Relaxed structures from a DFT study of these cases:
- a 2-atom Zn cluster on bare TiC(100)
- a single Zn adatom on bare TiC(100)
- a 3-atom Zn cluster on bare TiC(100)
- a 4-atom Zn cluster on bare TiC(100)
- a 5-atom Zn cluster on bare TiC(100)
- a 6-atom Zn cluster on bare TiC(100)

They can include metastable forms and reference structures, such as a clean host or a free molecule. Learned potentials proposed many of the starting structures, and made any amorphous part.

A slab (C52Ti52Zn), relaxed in r2SCAN+rVV10 with the first 52 atoms held:
105
Lattice="11.0156 0 0 0 11.0156 0 0 0 25" pbc="T T F"
C 0 0 2
Ti 2.118 0.424 2
C 4.237 0.847 2
Ti 6.355 1.271 2
C 8.474 1.695 2
Ti 10.592 2.118 2
C 1.695 2.542 2
Ti 3.813 2.966 2
C 5.932 3.389 2
Ti 8.05 3.813 2
C 10.168 4.237 2
Ti 1.271 4.66 2
C 3.389 5.084 2
Ti 5.508 5.508 2
C 7.626 5.932 2
Ti 9.745 6.355 2
C 0.847 6.779 2
Ti 2.966 7.202 2
C 5.084 7.626 2
Ti 7.202 8.05 2
C 9.321 8.474 2
Ti 0.424 8.897 2
C 2.542 9.321 2
Ti 4.66 9.745 2
C 6.779 10.168 2
Ti 8.897 10.592 2
Ti 0 0 4.16
C 2.118 0.424 4.16
Ti 4.237 0.847 4.16
C 6.355 1.271 4.16
Ti 8.474 1.695 4.16
C 10.592 2.118 4.16
Ti 1.695 2.542 4.16
C 3.813 2.966 4.16
Ti 5.932 3.389 4.16
C 8.05 3.813 4.16
Ti 10.168 4.237 4.16
C 1.271 4.66 4.16
Ti 3.389 5.084 4.16
C 5.508 5.508 4.16
Ti 7.626 5.932 4.16
C 9.745 6.355 4.16
Ti 0.847 6.779 4.16
C 2.966 7.202 4.16
Ti 5.084 7.626 4.16
C 7.202 8.05 4.16
Ti 9.321 8.474 4.16
C 0.424 8.897 4.16
Ti 2.542 9.321 4.16
C 4.66 9.745 4.16
Ti 6.779 10.168 4.16
C 8.897 10.592 4.16
C 0 0 6.318
Ti 2.119 0.423 6.296
C 4.237 0.847 6.317
Ti 6.355 1.271 6.295
C 8.474 1.695 6.318
Ti 10.592 2.118 6.295
C 1.695 2.542 6.319
Ti 3.813 2.969 6.298
C 5.931 3.389 6.319
Ti 8.051 3.813 6.295
C 10.168 4.237 6.317
Ti 1.274 4.661 6.298
C 3.389 5.084 6.316
Ti 5.505 5.507 6.298
C 7.626 5.932 6.317
Ti 9.744 6.355 6.296
C 0.847 6.779 6.319
Ti 2.966 7.199 6.298
C 5.084 7.626 6.319
Ti 7.203 8.05 6.296
C 9.321 8.474 6.318
Ti 0.424 8.897 6.295
C 2.542 9.321 6.317
Ti 4.66 9.745 6.296
C 6.779 10.169 6.318
Ti 8.897 10.592 6.296
Ti 0 0 8.398
Ti 4.236 0.848 8.396
Ti 8.474 1.694 8.398
Ti 1.693 2.539 8.397
Ti 5.934 3.387 8.397
Ti 10.169 4.237 8.396
Ti 3.389 5.084 8.421
Ti 7.625 5.931 8.396
Ti 0.845 6.781 8.397
Ti 5.086 7.629 8.397
Ti 9.32 8.474 8.398
Ti 2.542 9.32 8.397
Ti 6.779 10.169 8.398
C 2.118 0.424 8.502
C 6.356 1.271 8.502
C 10.592 2.118 8.502
C 3.815 2.959 8.502
C 8.05 3.812 8.502
C 1.264 4.659 8.502
C 5.515 5.509 8.502
C 9.745 6.356 8.502
C 2.965 7.21 8.502
C 7.203 8.051 8.502
C 0.423 8.898 8.502
C 4.662 9.745 8.502
C 8.897 10.592 8.502
Zn 3.391 5.088 11.231

A slab (C52Ti52Zn), relaxed in r2SCAN+rVV10 with the first 52 atoms held:
105
Lattice="11.0156 0 0 0 11.0156 0 0 0 25" pbc="T T F"
C 0 0 2
Ti 2.118 0.424 2
C 4.237 0.847 2
Ti 6.355 1.271 2
C 8.474 1.695 2
Ti 10.592 2.118 2
C 1.695 2.542 2
Ti 3.813 2.966 2
C 5.932 3.389 2
Ti 8.05 3.813 2
C 10.168 4.237 2
Ti 1.271 4.66 2
C 3.389 5.084 2
Ti 5.508 5.508 2
C 7.626 5.932 2
Ti 9.745 6.355 2
C 0.847 6.779 2
Ti 2.966 7.202 2
C 5.084 7.626 2
Ti 7.202 8.05 2
C 9.321 8.474 2
Ti 0.424 8.897 2
C 2.542 9.321 2
Ti 4.66 9.745 2
C 6.779 10.168 2
Ti 8.897 10.592 2
Ti 0 0 4.16
C 2.118 0.424 4.16
Ti 4.237 0.847 4.16
C 6.355 1.271 4.16
Ti 8.474 1.695 4.16
C 10.592 2.118 4.16
Ti 1.695 2.542 4.16
C 3.813 2.966 4.16
Ti 5.932 3.389 4.16
C 8.05 3.813 4.16
Ti 10.168 4.237 4.16
C 1.271 4.66 4.16
Ti 3.389 5.084 4.16
C 5.508 5.508 4.16
Ti 7.626 5.932 4.16
C 9.745 6.355 4.16
Ti 0.847 6.779 4.16
C 2.966 7.202 4.16
Ti 5.084 7.626 4.16
C 7.202 8.05 4.16
Ti 9.321 8.474 4.16
C 0.424 8.897 4.16
Ti 2.542 9.321 4.16
C 4.66 9.745 4.16
Ti 6.779 10.168 4.16
C 8.897 10.592 4.16
C 0 0 6.318
Ti 2.118 0.423 6.298
C 4.237 0.847 6.321
Ti 6.356 1.268 6.299
C 8.474 1.695 6.32
Ti 10.592 2.119 6.296
C 1.694 2.542 6.319
Ti 3.813 2.966 6.297
C 5.932 3.389 6.319
Ti 8.05 3.814 6.298
C 10.168 4.237 6.319
Ti 1.271 4.66 6.297
C 3.389 5.084 6.319
Ti 5.508 5.507 6.297
C 7.627 5.932 6.319
Ti 9.745 6.356 6.297
C 0.847 6.779 6.319
Ti 2.965 7.202 6.297
C 5.084 7.626 6.32
Ti 7.202 8.053 6.3
C 9.321 8.474 6.32
Ti 0.424 8.897 6.297
C 2.542 9.321 6.319
Ti 4.663 9.745 6.3
C 6.779 10.168 6.319
Ti 8.894 10.591 6.299
Ti 0 0.001 8.396
Ti 4.234 0.85 8.397
Ti 8.477 1.696 8.398
Ti 1.695 2.542 8.399
Ti 5.932 3.389 8.398
Ti 10.168 4.237 8.399
Ti 3.389 5.084 8.398
Ti 7.626 5.932 8.396
Ti 0.848 6.779 8.399
Ti 5.082 7.622 8.397
Ti 9.324 8.473 8.399
Ti 2.542 9.321 8.399
Ti 6.778 10.168 8.422
C 2.118 0.425 8.5
C 6.354 1.279 8.501
C 10.592 2.119 8.5
C 3.812 2.967 8.5
C 8.052 3.813 8.502
C 1.271 4.66 8.501
C 5.507 5.508 8.5
C 9.745 6.356 8.502
C 2.965 7.202 8.501
C 7.205 8.043 8.502
C 0.423 8.897 8.502
C 4.651 9.743 8.5
C 8.903 10.594 8.504
Zn 6.524 10.164 11.222

A slab (C52Ti52Zn), relaxed in RPBE with the first 52 atoms held:
105
Lattice="11.0156 0 0 0 11.0156 0 0 0 25" pbc="T T F"
C 0 0 2
Ti 2.118 0.424 2
C 4.237 0.847 2
Ti 6.355 1.271 2
C 8.474 1.695 2
Ti 10.592 2.118 2
C 1.695 2.542 2
Ti 3.813 2.966 2
C 5.932 3.389 2
Ti 8.05 3.813 2
C 10.168 4.237 2
Ti 1.271 4.66 2
C 3.389 5.084 2
Ti 5.508 5.508 2
C 7.626 5.932 2
Ti 9.745 6.355 2
C 0.847 6.779 2
Ti 2.966 7.202 2
C 5.084 7.626 2
Ti 7.202 8.05 2
C 9.321 8.474 2
Ti 0.424 8.897 2
C 2.542 9.321 2
Ti 4.66 9.745 2
C 6.779 10.168 2
Ti 8.897 10.592 2
Ti 0 0 4.16
C 2.118 0.424 4.16
Ti 4.237 0.847 4.16
C 6.355 1.271 4.16
Ti 8.474 1.695 4.16
C 10.592 2.118 4.16
Ti 1.695 2.542 4.16
C 3.813 2.966 4.16
Ti 5.932 3.389 4.16
C 8.05 3.813 4.16
Ti 10.168 4.237 4.16
C 1.271 4.66 4.16
Ti 3.389 5.084 4.16
C 5.508 5.508 4.16
Ti 7.626 5.932 4.16
C 9.745 6.355 4.16
Ti 0.847 6.779 4.16
C 2.966 7.202 4.16
Ti 5.084 7.626 4.16
C 7.202 8.05 4.16
Ti 9.321 8.474 4.16
C 0.424 8.897 4.16
Ti 2.542 9.321 4.16
C 4.66 9.745 4.16
Ti 6.779 10.168 4.16
C 8.897 10.592 4.16
C 0 0 6.348
Ti 2.118 0.423 6.323
C 4.237 0.847 6.348
Ti 6.355 1.271 6.323
C 8.474 1.695 6.348
Ti 10.592 2.118 6.323
C 1.695 2.542 6.35
Ti 3.812 2.969 6.326
C 5.931 3.39 6.35
Ti 8.05 3.813 6.323
C 10.168 4.237 6.348
Ti 1.274 4.661 6.326
Ti 5.505 5.507 6.326
C 7.626 5.932 6.348
Ti 9.744 6.355 6.323
C 0.848 6.779 6.35
Ti 2.966 7.199 6.326
C 5.084 7.626 6.35
Ti 7.202 8.05 6.323
C 9.321 8.474 6.348
Ti 0.424 8.897 6.323
C 2.542 9.321 6.348
Ti 4.66 9.745 6.323
C 6.779 10.168 6.348
Ti 8.897 10.592 6.323
C 3.389 5.084 6.352
Ti 0 -0.001 8.452
Ti 4.237 0.847 8.451
Ti 8.474 1.694 8.452
Ti 1.693 2.539 8.452
Ti 5.934 3.388 8.452
Ti 10.168 4.237 8.451
Ti 3.389 5.084 8.485
Ti 7.626 5.932 8.451
Ti 0.845 6.781 8.452
Ti 5.086 7.629 8.452
Ti 9.32 8.474 8.452
Ti 2.542 9.321 8.451
Ti 6.779 10.169 8.452
C 2.117 0.424 8.576
C 6.356 1.271 8.576
C 10.592 2.117 8.575
C 3.814 2.96 8.576
C 8.05 3.812 8.576
C 1.265 4.659 8.576
C 5.514 5.509 8.576
C 9.745 6.356 8.576
C 2.965 7.209 8.576
C 7.203 8.051 8.576
C 0.423 8.897 8.576
C 4.661 9.744 8.576
C 8.897 10.592 8.576
Zn 3.39 5.084 11.549

A slab (C52Ti52Zn), relaxed in PBEsol with the first 52 atoms held:
105
Lattice="11.0156 0 0 0 11.0156 0 0 0 25" pbc="T T F"
C 0 0 2
Ti 2.118 0.424 2
C 4.237 0.847 2
Ti 6.355 1.271 2
C 8.474 1.695 2
Ti 10.592 2.118 2
C 1.695 2.542 2
Ti 3.813 2.966 2
C 5.932 3.389 2
Ti 8.05 3.813 2
C 10.168 4.237 2
Ti 1.271 4.66 2
C 3.389 5.084 2
Ti 5.508 5.508 2
C 7.626 5.932 2
Ti 9.745 6.355 2
C 0.847 6.779 2
Ti 2.966 7.202 2
C 5.084 7.626 2
Ti 7.202 8.05 2
C 9.321 8.474 2
Ti 0.424 8.897 2
C 2.542 9.321 2
Ti 4.66 9.745 2
C 6.779 10.168 2
Ti 8.897 10.592 2
Ti 0 0 4.16
C 2.118 0.424 4.16
Ti 4.237 0.847 4.16
C 6.355 1.271 4.16
Ti 8.474 1.695 4.16
C 10.592 2.118 4.16
Ti 1.695 2.542 4.16
C 3.813 2.966 4.16
Ti 5.932 3.389 4.16
C 8.05 3.813 4.16
Ti 10.168 4.237 4.16
C 1.271 4.66 4.16
Ti 3.389 5.084 4.16
C 5.508 5.508 4.16
Ti 7.626 5.932 4.16
C 9.745 6.355 4.16
Ti 0.847 6.779 4.16
C 2.966 7.202 4.16
Ti 5.084 7.626 4.16
C 7.202 8.05 4.16
Ti 9.321 8.474 4.16
C 0.424 8.897 4.16
Ti 2.542 9.321 4.16
C 4.66 9.745 4.16
Ti 6.779 10.168 4.16
C 8.897 10.592 4.16
C 0 0 6.294
Ti 2.119 0.423 6.275
C 4.237 0.847 6.294
Ti 6.355 1.271 6.275
C 8.474 1.695 6.294
Ti 10.592 2.118 6.275
C 1.695 2.542 6.296
Ti 3.813 2.969 6.277
C 5.931 3.389 6.295
Ti 8.051 3.813 6.275
C 10.168 4.237 6.294
Ti 1.274 4.661 6.277
C 3.389 5.084 6.293
Ti 5.505 5.507 6.277
C 7.626 5.932 6.294
Ti 9.744 6.355 6.275
C 0.847 6.779 6.296
Ti 2.966 7.199 6.277
C 5.084 7.626 6.296
Ti 7.202 8.05 6.275
C 9.321 8.474 6.294
Ti 0.424 8.897 6.275
C 2.542 9.321 6.294
Ti 4.66 9.745 6.275
C 6.779 10.168 6.294
Ti 8.897 10.592 6.275
Ti 0 0 8.354
Ti 4.237 0.848 8.353
Ti 8.474 1.694 8.354
Ti 1.693 2.539 8.355
Ti 5.934 3.387 8.355
Ti 10.168 4.237 8.353
Ti 3.389 5.084 8.375
Ti 7.626 5.931 8.353
Ti 0.844 6.781 8.355
Ti 5.086 7.629 8.355
Ti 9.321 8.474 8.354
Ti 2.542 9.321 8.353
Ti 6.779 10.169 8.354
C 2.117 0.424 8.466
C 6.356 1.271 8.465
C 10.592 2.117 8.465
C 3.815 2.957 8.467
C 8.05 3.812 8.466
C 1.262 4.659 8.467
C 5.517 5.51 8.467
C 9.745 6.356 8.466
C 2.964 7.212 8.467
C 7.203 8.051 8.465
C 0.423 8.898 8.465
C 4.662 9.744 8.466
C 8.897 10.592 8.466
Zn 3.39 5.084 11.086

A slab (C52Ti52Zn2), relaxed in r2SCAN+rVV10 with the first 52 atoms held:
106
Lattice="11.0156 0 0 0 11.0156 0 0 0 25" pbc="T T F"
C 0 0 2
Ti 2.118 0.424 2
C 4.237 0.847 2
Ti 6.355 1.271 2
C 8.474 1.695 2
Ti 10.592 2.118 2
C 1.695 2.542 2
Ti 3.813 2.966 2
C 5.932 3.389 2
Ti 8.05 3.813 2
C 10.168 4.237 2
Ti 1.271 4.66 2
C 3.389 5.084 2
Ti 5.508 5.508 2
C 7.626 5.932 2
Ti 9.745 6.355 2
C 0.847 6.779 2
Ti 2.966 7.202 2
C 5.084 7.626 2
Ti 7.202 8.05 2
C 9.321 8.474 2
Ti 0.424 8.897 2
C 2.542 9.321 2
Ti 4.66 9.745 2
C 6.779 10.168 2
Ti 8.897 10.592 2
Ti 0 0 4.16
C 2.118 0.424 4.16
Ti 4.237 0.847 4.16
C 6.355 1.271 4.16
Ti 8.474 1.695 4.16
C 10.592 2.118 4.16
Ti 1.695 2.542 4.16
C 3.813 2.966 4.16
Ti 5.932 3.389 4.16
C 8.05 3.813 4.16
Ti 10.168 4.237 4.16
C 1.271 4.66 4.16
Ti 3.389 5.084 4.16
C 5.508 5.508 4.16
Ti 7.626 5.932 4.16
C 9.745 6.355 4.16
Ti 0.847 6.779 4.16
C 2.966 7.202 4.16
Ti 5.084 7.626 4.16
C 7.202 8.05 4.16
Ti 9.321 8.474 4.16
C 0.424 8.897 4.16
Ti 2.542 9.321 4.16
C 4.66 9.745 4.16
Ti 6.779 10.168 4.16
C 8.897 10.592 4.16
C 11.011 0.002 6.33
Ti 2.122 0.428 6.292
C 4.231 0.85 6.318
Ti 6.35 1.281 6.293
C 8.476 1.692 6.331
Ti 10.595 2.121 6.298
C 1.696 2.543 6.318
Ti 3.81 2.966 6.293
C 5.932 3.388 6.319
Ti 8.05 3.813 6.291
C 10.168 4.239 6.319
Ti 1.274 4.66 6.293
C 3.389 5.083 6.318
Ti 5.505 5.505 6.298
C 7.624 5.934 6.331
Ti 9.749 6.345 6.293
C 0.853 6.776 6.318
Ti 2.962 7.198 6.291
C 5.089 7.625 6.33
Ti 7.2 8.045 6.292
C 9.319 8.475 6.339
Ti 0.435 8.898 6.293
C 2.542 9.321 6.32
Ti 4.649 9.744 6.293
C 6.78 10.167 6.339
Ti 8.9 10.597 6.292
Ti 0.034 0.014 8.398
Ti 4.223 0.859 8.394
Ti 8.474 1.729 8.401
Ti 1.696 2.549 8.396
Ti 5.923 3.391 8.395
Ti 10.177 4.235 8.395
Ti 3.388 5.078 8.396
Ti 7.625 5.897 8.401
Ti 0.861 6.768 8.394
Ti 5.051 7.612 8.398
Ti 9.384 8.431 8.378
Ti 2.542 9.321 8.397
Ti 6.716 10.211 8.378
C 2.116 0.426 8.504
C 6.343 1.276 8.495
C 10.603 2.135 8.497
C 3.81 2.966 8.5
C 8.05 3.813 8.507
C 1.274 4.66 8.5
C 5.497 5.491 8.497
C 9.757 6.35 8.495
C 2.968 7.2 8.504
C 0.434 8.889 8.495
C 4.65 9.753 8.495
C 7.175 8.007 8.591
C 8.926 10.634 8.591
Zn 7.398 8.348 10.52
Zn 8.697 10.297 10.52

A slab (C52Ti52Zn2, net moment 1 μB), relaxed in r2SCAN+rVV10 with the first 52 atoms held:
106
Lattice="11.0156 0 0 0 11.0156 0 0 0 25" pbc="T T F"
C 0 0 2
Ti 2.118 0.424 2
C 4.237 0.847 2
Ti 6.355 1.271 2
C 8.474 1.695 2
Ti 10.592 2.118 2
C 1.695 2.542 2
Ti 3.813 2.966 2
C 5.932 3.389 2
Ti 8.05 3.813 2
C 10.168 4.237 2
Ti 1.271 4.66 2
C 3.389 5.084 2
Ti 5.508 5.508 2
C 7.626 5.932 2
Ti 9.745 6.355 2
C 0.847 6.779 2
Ti 2.966 7.202 2
C 5.084 7.626 2
Ti 7.202 8.05 2
C 9.321 8.474 2
Ti 0.424 8.897 2
C 2.542 9.321 2
Ti 4.66 9.745 2
C 6.779 10.168 2
Ti 8.897 10.592 2
Ti 0 0 4.16
C 2.118 0.424 4.16
Ti 4.237 0.847 4.16
C 6.355 1.271 4.16
Ti 8.474 1.695 4.16
C 10.592 2.118 4.16
Ti 1.695 2.542 4.16
C 3.813 2.966 4.16
Ti 5.932 3.389 4.16
C 8.05 3.813 4.16
Ti 10.168 4.237 4.16
C 1.271 4.66 4.16
Ti 3.389 5.084 4.16
C 5.508 5.508 4.16
Ti 7.626 5.932 4.16
C 9.745 6.355 4.16
Ti 0.847 6.779 4.16
C 2.966 7.202 4.16
Ti 5.084 7.626 4.16
C 7.202 8.05 4.16
Ti 9.321 8.474 4.16
C 0.424 8.897 4.16
Ti 2.542 9.321 4.16
C 4.66 9.745 4.16
Ti 6.779 10.168 4.16
C 8.897 10.592 4.16
C 0.001 -0.001 6.319
Ti 2.119 0.422 6.296
C 4.236 0.846 6.319
Ti 6.354 1.268 6.298
C 8.473 1.699 6.33
Ti 10.595 2.117 6.298
C 1.697 2.542 6.32
Ti 3.808 2.964 6.294
C 5.936 3.39 6.329
Ti 8.05 3.813 6.285
C 10.164 4.236 6.33
Ti 1.276 4.662 6.294
C 3.387 5.084 6.32
Ti 5.505 5.509 6.298
C 7.627 5.928 6.33
Ti 9.746 6.358 6.298
C 0.848 6.78 6.319
Ti 2.965 7.204 6.296
C 5.083 7.627 6.319
Ti 7.2 8.056 6.294
C 9.321 8.476 6.32
Ti 0.425 8.898 6.296
C 2.542 9.321 6.318
Ti 4.659 9.744 6.296
C 6.779 10.166 6.32
Ti 8.899 10.586 6.294
Ti 4.234 0.842 8.396
Ti 8.48 1.661 8.391
Ti 1.698 2.538 8.398
Ti 5.898 3.382 8.391
Ti 10.202 4.244 8.392
Ti 3.386 5.088 8.398
Ti 7.619 5.965 8.391
Ti 0.851 6.785 8.396
Ti 5.078 7.629 8.396
Ti 9.325 8.477 8.398
Ti 2.542 9.321 8.398
Ti 6.775 10.165 8.398
Ti 0.006 11.012 8.396
C 2.119 0.422 8.502
C 6.347 1.26 8.5
C 10.603 2.111 8.5
C 3.813 2.965 8.502
C 1.271 4.661 8.502
C 5.496 5.516 8.5
C 9.752 6.367 8.5
C 2.965 7.205 8.502
C 7.202 8.05 8.502
C 0.426 8.898 8.502
C 4.658 9.743 8.502
C 8.898 10.592 8.502
C 8.05 3.813 8.579
Zn 8.048 3.814 10.533
Zn 8.024 3.805 12.989

A slab (C52Ti52Zn2), relaxed in RPBE with the first 52 atoms held:
106
Lattice="11.0156 0 0 0 11.0156 0 0 0 25" pbc="T T F"
C 0 0 2
Ti 2.118 0.424 2
C 4.237 0.847 2
Ti 6.355 1.271 2
C 8.474 1.695 2
Ti 10.592 2.118 2
C 1.695 2.542 2
Ti 3.813 2.966 2
C 5.932 3.389 2
Ti 8.05 3.813 2
C 10.168 4.237 2
Ti 1.271 4.66 2
C 3.389 5.084 2
Ti 5.508 5.508 2
C 7.626 5.932 2
Ti 9.745 6.355 2
C 0.847 6.779 2
Ti 2.966 7.202 2
C 5.084 7.626 2
Ti 7.202 8.05 2
C 9.321 8.474 2
Ti 0.424 8.897 2
C 2.542 9.321 2
Ti 4.66 9.745 2
C 6.779 10.168 2
Ti 8.897 10.592 2
Ti 0 0 4.16
C 2.118 0.424 4.16
Ti 4.237 0.847 4.16
C 6.355 1.271 4.16
Ti 8.474 1.695 4.16
C 10.592 2.118 4.16
Ti 1.695 2.542 4.16
C 3.813 2.966 4.16
Ti 5.932 3.389 4.16
C 8.05 3.813 4.16
Ti 10.168 4.237 4.16
C 1.271 4.66 4.16
Ti 3.389 5.084 4.16
C 5.508 5.508 4.16
Ti 7.626 5.932 4.16
C 9.745 6.355 4.16
Ti 0.847 6.779 4.16
C 2.966 7.202 4.16
Ti 5.084 7.626 4.16
C 7.202 8.05 4.16
Ti 9.321 8.474 4.16
C 0.424 8.897 4.16
Ti 2.542 9.321 4.16
C 4.66 9.745 4.16
Ti 6.779 10.168 4.16
C 8.897 10.592 4.16
Ti 2.122 0.427 6.318
C 4.232 0.85 6.346
Ti 6.352 1.279 6.321
Ti 10.594 2.12 6.325
C 1.696 2.542 6.346
Ti 3.81 2.966 6.319
C 5.932 3.388 6.347
Ti 8.05 3.813 6.318
C 10.168 4.238 6.347
Ti 1.274 4.66 6.319
C 3.388 5.084 6.345
Ti 5.506 5.506 6.325
Ti 9.748 6.347 6.321
C 0.852 6.776 6.346
Ti 2.962 7.199 6.318
Ti 7.201 8.047 6.312
Ti 0.432 8.898 6.32
C 2.542 9.321 6.348
Ti 4.652 9.744 6.32
Ti 8.899 10.595 6.312
C 11.01 0.001 6.359
C 8.476 1.691 6.36
C 7.624 5.935 6.36
C 5.089 7.625 6.359
C 9.318 8.476 6.368
C 6.782 10.166 6.368
Ti 4.226 0.857 8.446
Ti 1.696 2.547 8.449
Ti 5.923 3.391 8.448
Ti 10.176 4.235 8.448
Ti 3.388 5.079 8.449
Ti 0.858 6.769 8.446
Ti 9.375 8.437 8.437
Ti 2.542 9.321 8.449
Ti 6.725 10.205 8.437
Ti 0.031 0.012 8.454
Ti 8.474 1.726 8.457
Ti 7.625 5.9 8.457
Ti 5.053 7.614 8.454
C 2.116 0.426 8.577
C 6.342 1.275 8.563
C 10.603 2.136 8.564
C 3.81 2.966 8.572
C 8.05 3.813 8.582
C 1.274 4.66 8.572
C 5.497 5.49 8.564
C 9.758 6.351 8.563
C 2.968 7.2 8.577
C 0.434 8.889 8.563
C 4.65 9.753 8.563
C 7.178 8.013 8.688
C 8.922 10.629 8.688
Zn 7.376 8.313 10.699
Zn 8.723 10.328 10.699

A slab (C52Ti52Zn2), relaxed in PBEsol with the first 52 atoms held:
106
Lattice="11.0156 0 0 0 11.0156 0 0 0 25" pbc="T T F"
C 0 0 2
Ti 2.118 0.424 2
C 4.237 0.847 2
Ti 6.355 1.271 2
C 8.474 1.695 2
Ti 10.592 2.118 2
C 1.695 2.542 2
Ti 3.813 2.966 2
C 5.932 3.389 2
Ti 8.05 3.813 2
C 10.168 4.237 2
Ti 1.271 4.66 2
C 3.389 5.084 2
Ti 5.508 5.508 2
C 7.626 5.932 2
Ti 9.745 6.355 2
C 0.847 6.779 2
Ti 2.966 7.202 2
C 5.084 7.626 2
Ti 7.202 8.05 2
C 9.321 8.474 2
Ti 0.424 8.897 2
C 2.542 9.321 2
Ti 4.66 9.745 2
C 6.779 10.168 2
Ti 8.897 10.592 2
Ti 0 0 4.16
C 2.118 0.424 4.16
Ti 4.237 0.847 4.16
C 6.355 1.271 4.16
Ti 8.474 1.695 4.16
C 10.592 2.118 4.16
Ti 1.695 2.542 4.16
C 3.813 2.966 4.16
Ti 5.932 3.389 4.16
C 8.05 3.813 4.16
Ti 10.168 4.237 4.16
C 1.271 4.66 4.16
Ti 3.389 5.084 4.16
C 5.508 5.508 4.16
Ti 7.626 5.932 4.16
C 9.745 6.355 4.16
Ti 0.847 6.779 4.16
C 2.966 7.202 4.16
Ti 5.084 7.626 4.16
C 7.202 8.05 4.16
Ti 9.321 8.474 4.16
C 0.424 8.897 4.16
Ti 2.542 9.321 4.16
C 4.66 9.745 4.16
Ti 6.779 10.168 4.16
C 8.897 10.592 4.16
C 11.013 0.002 6.303
Ti 2.122 0.428 6.27
C 4.232 0.85 6.292
Ti 6.351 1.281 6.272
C 8.476 1.693 6.305
Ti 10.595 2.121 6.275
C 1.696 2.543 6.292
Ti 3.81 2.967 6.271
C 5.932 3.388 6.294
Ti 8.05 3.813 6.27
C 10.168 4.238 6.294
Ti 1.274 4.66 6.271
C 3.388 5.083 6.292
Ti 5.505 5.505 6.275
C 7.624 5.933 6.304
Ti 9.749 6.345 6.272
C 0.853 6.776 6.292
Ti 2.962 7.198 6.27
C 5.087 7.624 6.303
Ti 7.2 8.046 6.276
C 9.321 8.473 6.312
Ti 0.434 8.898 6.272
C 2.542 9.321 6.295
Ti 4.65 9.744 6.272
C 6.779 10.168 6.312
Ti 8.9 10.596 6.276
Ti 9.38 8.433 8.339
Ti 6.719 10.209 8.339
Ti 0.032 0.012 8.355
Ti 4.225 0.858 8.35
Ti 8.475 1.727 8.358
Ti 1.696 2.548 8.352
Ti 5.924 3.392 8.352
Ti 10.176 4.234 8.352
Ti 3.388 5.079 8.352
Ti 7.625 5.9 8.358
Ti 0.859 6.768 8.35
Ti 5.052 7.614 8.355
Ti 2.542 9.321 8.353
C 2.117 0.426 8.465
C 6.342 1.277 8.458
C 10.604 2.136 8.459
C 3.81 2.966 8.461
C 8.05 3.813 8.468
C 1.275 4.66 8.461
C 5.496 5.49 8.459
C 9.758 6.349 8.458
C 2.967 7.2 8.465
C 7.172 8.005 8.533
C 0.436 8.889 8.459
C 4.648 9.753 8.459
C 8.927 10.637 8.533
Zn 7.398 8.348 10.461
Zn 8.699 10.297 10.462

A slab (C52Ti52Zn2, net moment 0.9 μB), relaxed in RPBE with the first 52 atoms held:
106
Lattice="11.0156 0 0 0 11.0156 0 0 0 25" pbc="T T F"
C 0 0 2
Ti 2.118 0.424 2
C 4.237 0.847 2
Ti 6.355 1.271 2
C 8.474 1.695 2
Ti 10.592 2.118 2
C 1.695 2.542 2
Ti 3.813 2.966 2
C 5.932 3.389 2
Ti 8.05 3.813 2
C 10.168 4.237 2
Ti 1.271 4.66 2
C 3.389 5.084 2
Ti 5.508 5.508 2
C 7.626 5.932 2
Ti 9.745 6.355 2
C 0.847 6.779 2
Ti 2.966 7.202 2
C 5.084 7.626 2
Ti 7.202 8.05 2
C 9.321 8.474 2
Ti 0.424 8.897 2
C 2.542 9.321 2
Ti 4.66 9.745 2
C 6.779 10.168 2
Ti 8.897 10.592 2
Ti 0 0 4.16
C 2.118 0.424 4.16
Ti 4.237 0.847 4.16
C 6.355 1.271 4.16
Ti 8.474 1.695 4.16
C 10.592 2.118 4.16
Ti 1.695 2.542 4.16
C 3.813 2.966 4.16
Ti 5.932 3.389 4.16
C 8.05 3.813 4.16
Ti 10.168 4.237 4.16
C 1.271 4.66 4.16
Ti 3.389 5.084 4.16
C 5.508 5.508 4.16
Ti 7.626 5.932 4.16
C 9.745 6.355 4.16
Ti 0.847 6.779 4.16
C 2.966 7.202 4.16
Ti 5.084 7.626 4.16
C 7.202 8.05 4.16
Ti 9.321 8.474 4.16
C 0.424 8.897 4.16
Ti 2.542 9.321 4.16
C 4.66 9.745 4.16
Ti 6.779 10.168 4.16
C 8.897 10.592 4.16
C 0.001 -0.001 6.348
Ti 2.119 0.422 6.321
C 4.236 0.847 6.348
Ti 6.354 1.269 6.325
Ti 10.594 2.118 6.325
C 1.696 2.542 6.349
Ti 3.808 2.964 6.32
Ti 8.05 3.813 6.303
Ti 1.276 4.662 6.32
C 3.388 5.084 6.349
Ti 5.506 5.509 6.325
Ti 9.745 6.357 6.325
C 0.848 6.779 6.348
Ti 2.965 7.204 6.321
C 5.083 7.627 6.348
Ti 7.201 8.055 6.32
C 9.321 8.475 6.349
Ti 0.425 8.898 6.321
C 2.542 9.321 6.346
Ti 4.659 9.744 6.321
C 6.779 10.167 6.349
Ti 8.899 10.587 6.32
C 8.473 1.7 6.36
C 5.937 3.39 6.36
C 10.163 4.236 6.36
C 7.627 5.926 6.36
Ti 4.233 0.842 8.449
Ti 8.48 1.663 8.449
Ti 5.9 3.383 8.449
Ti 10.2 4.243 8.449
Ti 7.62 5.963 8.449
Ti 0.851 6.784 8.449
Ti 5.079 7.63 8.449
Ti 0.005 11.012 8.449
Ti 1.698 2.538 8.451
Ti 3.386 5.088 8.451
Ti 9.325 8.477 8.451
Ti 2.542 9.321 8.451
Ti 6.775 10.165 8.451
C 2.119 0.421 8.574
C 6.347 1.259 8.57
C 10.604 2.11 8.57
C 3.813 2.965 8.575
C 1.271 4.661 8.575
C 5.496 5.516 8.57
C 9.752 6.367 8.57
C 2.965 7.205 8.574
C 7.202 8.05 8.575
C 0.426 8.898 8.574
C 4.658 9.743 8.574
C 8.898 10.592 8.575
C 8.05 3.813 8.685
Zn 8.055 3.811 10.704
Zn 8.085 3.8 13.294
